Simulation summary

Formula & Symmetry & Case & Functional & Remark & Result & lab value \\
\hline
monoclinic Sn5S7Se3 & Cm & 2D sheet, layer number N = 1 & PBE+D3(BJ) & - & mean distance to the nearest neighbour 2.607 Å; height between the outermost atoms 3.378 Å; lattice constant a 3.720 Å; lattice constant b 32.08 Å & - \\
monoclinic W4Ti (100) & C2/m & slab thickness = 19.4 Å & EAM (force field) & - & surface energy 3.16 J/m² & - \\
anticotunnite sodium sulfide & - & - & PBEsol & - & lattice constant a 7.077 Å; lattice constant b 4.279 Å; lattice constant c 8.339 Å & - \\
Heusler TiCo2Sn & Fm-3m & Pd substituting for Co, 1 in 16 & SCAN & doubtful: it includes the strain energy of another functional's geometry & substitution energy -0.33 eV & - \\
zinc-blende CdTe & F-43m & (110) surface, 9.4 Å film & PBE & - & electron affinity 3.95 eV & CdTe (zinc blende, F-43m): electron affinity 4.3 eV \\
monoclinic Al4P2AsSb & Pm & - & GFN1-xTB (tight binding) & - & highest zone-centre vibration of the computed cell 415.9 cm⁻¹ & - \\
L21 Ni2MnSi & - & - & PBE & - & calculated band gap 0.00 eV & - \\
rhombohedral NbInO3 & R3m & - & PBEsol & - & volume 13.4 Å³ per atom & - \\
Co2ZrSi2 & I4/mmm & (100) surface, 3.7 Å film & PBE & - & work function 4.35 eV & - \\
Sc2SeTe2 & - & neutral vacancy on the Te sublattice in a sheet, 35 atoms per supercell & WC & doubtful & work function 4.67 eV & - \\
tetragonal indium monotelluride (100) & I4/mcm & slab thickness = 8.6 Å & PBE & - & mean distance to the nearest neighbour 2.994 Å; distance between the film's outermost nuclei 7.451 Å; shortest distance between two atoms 2.819 Å & - \\
InGaPAs & C222 & Ge substituting for Ga, under -2.4% of biaxial strain in the (110) plane (on the ordered crystal's own axes), 1 in 8 & PBE & - & lattice constant a 5.696 Å; lattice constant b 6.010 Å; lattice constant c 11.46 Å; mean distance from the doped site to its 4 nearest neighbours 2.482 Å; change in volume per atom 0.691 % & - \\